Simulation summary

HSE06 run on NiRu3 (space group P4/mmm, no. 123) finished: density of states N(E) averaged over approximately EF ± 0.2 eV = 0.886 states/eV per atom, Fermi velocity averaged over the Fermi surface = 5.678 10⁵ m/s